Simulation summary

We ran optB86b-vdW on r2SCAN geometries on a Ga atom occupying a Si lattice site in orthorhombic titanium silicide TiSi [Pnma] (Δμ_i ≤ 0 and vacancy E_f ≥ 0 as the only bounds on the rich limits, no limits from other compounds) (remark: not checked against measurements) and found that its solution energy (Ti-rich, Ga from bulk Ga) is -0.97 eV and its solution energy (Si-rich, Ga from bulk Ga) is 0.58 eV.
When a Sc atom occupying a Ti lattice site in tetragonal titanium nitride Ti₂N [P4₂/mnm] is calculated with PBEsol on r2SCAN geometries (remark: not checked against measurements), the solution energy (against bulk Sc and bulk Ti) is 0.50 eV.
When one He atom in silicon-rich hydrogenated amorphous silicon nitride (SiN:H) with 13% H (modelled as Si52N56H16) (at one cell's lowest site, centred 2.52 Å from the nearest atom of the undisturbed glass, closest contact He to H 2.56 Å) is calculated with r2SCAN+rVV10 (remark: not checked against measurements; the glass is a bond-switching model), the solution energy (from the free gas, negative if bound) is -0.02 eV and the zero-point correction to the solution energy is 0.02 eV.
When a Zn atom occupying a Ta lattice site in trigonal tantalum nitride Ta₂N [P-31m] (Δμ_i ≤ 0 and vacancy E_f ≥ 0 as the only bounds on the rich limits, no limits from other compounds) is calculated with r²SCAN (remark: not checked against measurements), the solution energy (Ta-rich, Zn from bulk Zn) is 2.30 eV and the solution energy (N-rich, Zn from bulk Zn) is 0.76 eV.
We ran PBEsol on r2SCAN geometries on a Ti atom occupying a Nb lattice site in trigonal niobium nitride Nb₂N [P-31m] (remark: not checked against measurements) and found that its solution energy (against bulk Ti and bulk Nb) is -0.73 eV.
We ran PBEsol on r2SCAN geometries on Bi on Al's site in ScAl [Pm-3m] (rich limits set by the pure elements or spontaneous vacancies, ignoring other compounds) (remark: not checked against measurements) and found that its solution energy (Sc-rich, Bi from bulk Bi) is -0.04 eV and its solution energy (Al-rich, Bi from bulk Bi) is 0.90 eV.
We ran PBEsol on r2SCAN geometries on a Bi atom occupying a Cu lattice site in tetragonal Cu-Al compound CuAl₂ [I4/mcm] (Δμ_i ≤ 0 and vacancy E_f ≥ 0 as the only bounds on the rich limits, no limits from other compounds) (remark: not checked against measurements) and found that its solution energy (Cu-rich, Bi from bulk Bi) is 3.24 eV and its solution energy (Al-rich, Bi from bulk Bi) is 2.71 eV.
When Os on Nb's site in Nb4N3 [I4/mmm] (the lowest of the inequivalent sites) is calculated with PBEsol on r2SCAN geometries (remark: not checked against measurements), the solution energy (against bulk Os and bulk Nb) is 2.93 eV.
We ran RPBE on rescaled r2SCAN geometries on I at a vacancy trap on the O sublattice of tetragonal iridium oxide IrO₂ [P4₂/mnm] (I adjacent to 4 Ir and 6 O, including the cost of creating the vacancy, HI as I source with H₂ as by-product, elemental reservoir for the removed O) (remark: not checked against measurements) and found that its solution energy (without zero-point energy) is 6.99 eV and its solution energy (with zero-point energy from r2SCAN) is 7.02 eV.
When one HCl molecule in non-crystalline SiO₂ of normal mass density from a bond-switching simulation (site of lowest insertion energy in one supercell, nearest atom of the unperturbed glass 3.18 Å from its center, tightest contact H–O 1.93 Å) is calculated with rev-vdW-DF2 on r2SCAN+rVV10 geometries (remark: not checked against measurements; the glass is a bond-switching model), the solution energy (from the free gas, negative if bound) is -0.39 eV.
When O trapped at a vacancy of Nb in NbN [P-6m2] (O next to 2 Nb and 4 N, including the vacancy's formation, O taken from H2O with release of H2, removed Nb referred to the pure element) is calculated with r²SCAN (remark: not checked against measurements), the solution energy (without zero-point energy) is 5.50 eV and the solution energy (with zero-point energy) is 5.30 eV.
We ran PBEsol on rescaled r2SCAN geometries on F at a vacancy trap on the C sublattice of cubic zirconium carbide ZrC [Fm-3m] (F coordination: 6 Zr, incl. E_f(V_C) vs. elemental C, F source: HF, H₂ released) (remark: not checked against measurements) and found that its solution energy (without zero-point energy) is -0.78 eV and its solution energy (with zero-point energy from r2SCAN) is -0.85 eV.